Simulation summary

r2SCAN meta-GGA run on Ag2Al3Zn8 in P2/m, No. 10 finished: distance between the nearest zinc and aluminum atoms = 2.57 Å, nearest-neighbour spacing d(Zn–Zn) = 2.63 Å, distance between the nearest silver and zinc atoms = 2.64 Å, distance between the nearest silver and aluminum atoms = 2.70 Å
r2SCAN meta-GGA run on Sc2Zn9Zr in R-3m, No. 166 finished: EFG Vzz (Sc) = 0.30 ×10²¹ V/m², ηQ(Sc) = 0.05, magnitude of e²qQ/h at the Sc site = 1.59 MHz, highest nuclear quadrupole resonance frequency of scandium = 0.340 MHz, EFG Vzz (Zr) = -1.00 ×10²¹ V/m², ηQ(Zr) = 0.58
r2SCAN+rVV10 shifted to the HSE06 gap run on NaSr3Br7 in Cmcm finished: direct absorption edge (α = 1 μm⁻¹) = 5.24 eV, calculated optical absorption onset relative to Eg = 0.26 eV, direct absorption edge (α = 10 μm⁻¹) = 6.46 eV, direct-transition absorption coefficient α(589 nm) = 0.00 per μm, ideal solar cell efficiency for a 0.5 μm thick absorber with direct absorption only = 0.0 %
r2SCAN meta-GGA run on CrGa2Ir4Mg in P4/mmm, No. 123 (remark: metallic, and in good metals electrons carry most of the heat) finished: ratio of bulk modulus to shear modulus = 1.87, longitudinal wave velocity = 5.16 km s⁻¹, transverse sound velocity = 2.89 km s⁻¹, mean sound speed = 3.21 km s⁻¹, Debye characteristic temperature = 398 K, minimum lattice thermal conductivity κ_min = 1.1 W/m·K
r2SCAN+U run on Ba2Mn(PO4)2 in P21/c finished: bulk modulus K = 70 GPa
HSE06 hybrid DFT run on Na2LiVS4 in Pmn21 finished: calculated smallest direct gap = 2.21 eV, calculated E_gap with SO coupling = 2.21 eV
r2SCAN+U run on O4SeV in P21/c, No. 14 finished: V 3d PDOS per atom integrated over occupied states = 3.0, centroid of the occupied V 3d PDOS (E_VBM = 0) = -3.23 eV, Se 4p PDOS per atom integrated over occupied states = 2.0, centroid of the occupied Se 4p PDOS (E_VBM = 0) = -6.00 eV, O 2p PDOS per atom integrated over occupied states = 4.7, centroid of the occupied O 2p PDOS (E_VBM = 0) = -3.87 eV
r2SCAN+rVV10 run on C18H18ClNO in P-1, No. 2 finished: DOS effective mass md* of the conduction band = 4.2 m0, conduction-band effective DOS at room temperature = 2.2e+20 cm^-3, energy separation to the next conduction band = 0.08 eV, hole effective mass = 44 m0, DOS effective mass m*_DOS (holes) = 11 m0, effective density of states at the valence band edge at room temperature = 8.6e+20 cm^-3
r2SCAN meta-GGA run on LiRbS5U2 in I4/mcm, No. 140 finished: unsigned on-site spin magnetic moment (U, w/ SOC) = 1.75 μB
r2SCAN+rVV10 run on Cl6In2LiSc in Fm-3m, No. 225 finished: mean atomic volume = 24.4 Å³ per atom
r2SCAN+rVV10 run on In4SnTe7 in Pmn21, No. 31 finished: elastic shear modulus = 9.0 GPa, tensile modulus = 23.2 GPa, Poisson ratio = 0.28, density = 5.40 g/cc, hydrostatic bulk modulus = 17.9 GPa, universal anisotropy factor AU = 0.87
r2SCAN+rVV10 run on Co2MnTe6 in C2/m finished: net magnetization = 0.31 μB/atom
r2SCAN meta-GGA run on Ba2GeO4 in Pnma finished: EFG Vzz (Ge) = -2.79 ×10²¹ V/m², ηQ(Ge) = 0.91, magnitude of e²qQ/h at the Ge site = 13.2 MHz, highest nuclear quadrupole resonance frequency of germanium = 2.05 MHz
r2SCAN meta-GGA run on Ce2Pa2O7 in Fd-3m finished: Pa 5f PDOS per atom integrated over occupied states = 1.6, centroid of the occupied Pa 5f PDOS (E_VBM = 0) = -3.53 eV, O 2p PDOS per atom integrated over occupied states = 4.6, centroid of the occupied O 2p PDOS (E_VBM = 0) = -5.32 eV
r2SCAN meta-GGA run on Al2Fe2IrMn2Pt in P-4m2, No. 115 finished: unsigned on-site spin magnetic moment (Mn, w/ SOC) = 3.64 μB, total spin mag. moment incl. SO coupling = 0.12 μB per formula unit
r2SCAN+rVV10 run on C7H11N3O5 in P21, No. 4 finished: effective electron mass in the b direction = 8.8 m0, electron mass in a direction 2° away from the perpendicular to the b–c plane = 40 m0